DFT results

monoclinic Pt3NiGeSi3 (Pm, no. 6)
functional: PBEsol
shortest Ni–X distance (X in the first shell): 2.352 angstrom
distance from nickel to the furthest atom in its first coordination sphere: 2.901 angstrom

monoclinic Pt4PdNi3Si8 (Pm, no. 6)
functional: LDA
shortest Ni–X distance (X in the first shell): 2.273 angstrom
distance from nickel to the furthest atom in its first coordination sphere: 2.823 angstrom

Co3NiSi8 (C2/m)
functional: PBE
shortest Ni–X distance (X in the first shell): 2.346 angstrom
distance from nickel to the furthest atom in its first coordination sphere: 2.360 angstrom

CrNiAs2Se6 (C2)
functional: rev-vdW-DF2
shortest Ni–X distance (X in the first shell): 2.420 angstrom
distance from nickel to the furthest atom in its first coordination sphere: 2.440 angstrom

monoclinic Ni8GeSi7 (Pm, no. 6)
functional: r2SCAN
shortest Ni–X distance (X in the first shell): 2.261 angstrom
distance from nickel to the furthest atom in its first coordination sphere: 2.762 angstrom

monoclinic TiPt2NiSi4 (Pm, no. 6)
functional: PBE
shortest Ni–X distance (X in the first shell): 2.363 angstrom
distance from nickel to the furthest atom in its first coordination sphere: 2.912 angstrom

monoclinic NiCuAl (Cm, no. 8)
functional: PBE
shortest Ni–X distance (X in the first shell): 2.447 angstrom
distance from nickel to the furthest atom in its first coordination sphere: 2.730 angstrom

monoclinic PtPd2NiSi4 (Pm, no. 6)
functional: PBEsol
shortest Ni–X distance (X in the first shell): 2.340 angstrom
distance from nickel to the furthest atom in its first coordination sphere: 2.469 angstrom

monoclinic Ni3Sn4 (C2/m, no. 12)
functional: PBE
shortest Ni–X distance (X in the first shell): 2.556 angstrom
distance from nickel to the furthest atom in its first coordination sphere: 2.785 angstrom

monoclinic Ni4SiGe3 (Pm, no. 6)
functional: PBEsol
shortest Ni–X distance (X in the first shell): 2.261 angstrom
distance from nickel to the furthest atom in its first coordination sphere: 2.798 angstrom

monoclinic Ni2Cu3Al (Pm, no. 6)
functional: PBE
shortest Ni–X distance (X in the first shell): 2.451 angstrom
distance from nickel to the furthest atom in its first coordination sphere: 2.626 angstrom

Ni3Sb2PCl (C2)
functional: PBEsol
shortest Ni–X distance (X in the first shell): 2.139 angstrom
distance from nickel to the furthest atom in its first coordination sphere: 2.290 angstrom

monoclinic Ni2Cu5 (C2/m, no. 12)
functional: PBE
shortest Ni–X distance (X in the first shell): 2.516 angstrom
distance from nickel to the furthest atom in its first coordination sphere: 2.553 angstrom

monoclinic FeCo2NiB4 (Pm, no. 6)
functional: PBE
shortest Ni–X distance (X in the first shell): 2.101 angstrom
distance from nickel to the furthest atom in its first coordination sphere: 2.178 angstrom